## a-InGaZnO (In:Ga:Zn = 10:1:1), In atom (bonded to 6 O; to 5 O without the defect; 3.09 Å from the defect) at interstitial H (charge -1; as a hydroxyl; nearest metals Ga at 2.4 Å, In at 2.4 Å, Zn at 2.6 Å, In at 2.8 Å and In at 3.1 Å)
HSE06 on r2SCAN geometries results
remark: such values missed their lab check, which had only other elements; a learned potential made the glass; metals trap two of the electrons, and in HSE06 such forms are almost never as stable as charge +1; includes a lasting rearrangement of the glass
quadrupole coupling C_Q of ¹¹⁵In: -184 MHz

## a-InGaZnO4 model prepared by cooling at 3 K/ps, In atom (bonded to 5 O; to 6 O without the defect; 2.29 Å from the defect) at an O vacancy (charge +2; the missing O was bonded to 3 In; nearest metals In at 1.9 Å, In at 2.3 Å, In at 2.3 Å, Ga at 3.0 Å and Ga at 3.5 Å)
LAK on r2SCAN geometries results
remark: such values missed their lab check, which had only other elements; a learned potential made the glass
quadrupole coupling C_Q of ¹¹⁵In: 202 MHz

## amorphous In-Ga-Zn oxide (In:Ga:Zn = 1:2:1), In atom (bonded to 5 O at 2.05 to 2.18 Å), defect-free, quenched sample 4
HSE06 on r2SCAN geometries results
remark: such values missed their lab check, which had only other elements; a learned potential made the glass; the sign means little, as η is near 1
quadrupole coupling C_Q of ¹¹⁵In: -109 MHz

## a-InGaZnO (In:Ga:Zn = 1:1:4), In atom (bonded to 5 O; 2.64 Å from the defect) at interstitial H (charge -1; as a hydroxyl; nearest metals Ga at 2.5 Å, Zn at 2.6 Å, Zn at 2.6 Å, In at 2.6 Å and Zn at 2.7 Å)
r2SCAN meta-GGA results
remark: such values missed their lab check, which had only other elements; a learned potential made the glass; it may ionize in a larger cell; metals trap two of the electrons, and in HSE06 such forms are almost never as stable as charge +1
quadrupole coupling C_Q of ¹¹⁵In: 172 MHz
field-gradient asymmetry η: 0.78

## a-InGaZnO (In:Ga:Zn = 5:1:6), In atom (bonded to 6 O; to 5 O without the defect; 3.44 Å from the defect) at interstitial H (charge -1; as a hydroxyl; nearest metals Zn at 2.3 Å, Zn at 2.3 Å, Zn at 2.5 Å, In at 2.6 Å and Ga at 2.7 Å)
LAK on r2SCAN geometries results
remark: such values missed their lab check, which had only other elements; a learned potential made the glass; it may ionize in a larger cell; metals trap two of the electrons, and in HSE06 such forms are almost never as stable as charge +1; includes a lasting rearrangement of the glass
quadrupole coupling C_Q of ¹¹⁵In: -302 MHz

## a-InGaZnO (In:Ga:Zn = 2:1:1), In atom (neighbours O at 2.06, 2.08, 2.11 and 2.32 Å; H at 1.85 Å; nearest metal Ga at 3.14 Å; 1.84 Å from the defect) at an O vacancy holding one H (charge -1; as H on metal; the missing O was bonded to 4 In; nearest metals In at 1.9 Å, In at 2.4 Å, In at 2.7 Å, In at 2.9 Å and In at 3.5 Å)
r2SCAN meta-GGA results
remark: such values missed their lab check, which had only other elements; a learned potential made the glass; it may ionize in a larger cell; metals trap two of the electrons, and in HSE06 such forms are almost never as stable as charge +1
quadrupole coupling C_Q of ¹¹⁵In: -155 MHz
field-gradient asymmetry η: 0.55

## a-InGaZnO (In:Ga:Zn = 2:2:1), In atom (bonded to 5 O at 2.08 to 2.28 Å), no defects, quench #1
HSE06 on r2SCAN geometries results
remark: such values missed their lab check, which had only other elements; a learned potential made the glass
quadrupole coupling C_Q of ¹¹⁵In: -264 MHz

## amorphous In-Zn oxide (In:Zn = 1:2), In atom (bonded to 6 O; 2.82 Å from the defect) at interstitial H (charge +1; as a hydroxyl; nearest metals Zn at 2.3 Å, In at 2.6 Å, In at 2.8 Å, In at 2.9 Å and Zn at 3.2 Å)
HSE06 on r2SCAN geometries results
remark: such values missed their lab check, which had only other elements; a learned potential made the glass
quadrupole coupling C_Q of ¹¹⁵In: 206 MHz

## a-InGaZnO (In:Ga:Zn = 4:2:3), In atom (with a share of the trapped electrons; neighbours O at 2.11, 2.11 and 2.23 Å; nearest metal In at 2.80 Å; 2.76 Å from the defect) at interstitial H (charge -1; as a hydroxyl; nearest metals In at 2.6 Å, In at 2.7 Å, In at 2.8 Å, In at 2.8 Å and Zn at 3.1 Å)
r2SCAN meta-GGA results
remark: such values missed their lab check, which had only other elements; a learned potential made the glass; it may ionize in a larger cell; metals trap two of the electrons, and in HSE06 such forms are almost never as stable as charge +1; includes a lasting rearrangement of the glass
quadrupole coupling C_Q of ¹¹⁵In: -322 MHz
field-gradient asymmetry η: 0.64

## amorphous ternary oxide containing indium and gallium in a mole ratio of 2 to 1, In atom (bonded to 6 O; 3.58 Å from the defect) at interstitial H (charge -1; as H on metal; nearest metals In at 1.8 Å, In at 2.2 Å, Ga at 2.3 Å, In at 2.6 Å and Ga at 3.5 Å)
HSE06 on r2SCAN geometries results
remark: such values missed their lab check, which had only other elements; a learned potential made the glass; usually not the lowest form at this charge
quadrupole coupling C_Q of ¹¹⁵In: 103 MHz

## amorphous ternary oxide containing indium and gallium in a mole ratio of 3 to 1, In atom (bonded to 6 O; 3.21 Å from the defect) at an O vacancy (charge +2; the missing O was bonded to 1 In and 2 Ga; nearest metals Ga at 2.0 Å, Ga at 2.1 Å, In at 2.2 Å, Ga at 3.2 Å and In at 3.2 Å)
r2SCAN meta-GGA results
remark: such values missed their lab check, which had only other elements; a learned potential made the glass
quadrupole coupling C_Q of ¹¹⁵In: -242 MHz
field-gradient asymmetry η: 0.26

## amorphous In-Ga-Zn oxide (In:Ga:Zn = 1:3:2), In atom (bonded to 5 O at 2.06 to 2.31 Å), defect-free, quenched sample 4
LAK on r2SCAN geometries results
remark: such values missed their lab check, which had only other elements; a learned potential made the glass; the sign means little, as η is near 1
quadrupole coupling C_Q of ¹¹⁵In: -177 MHz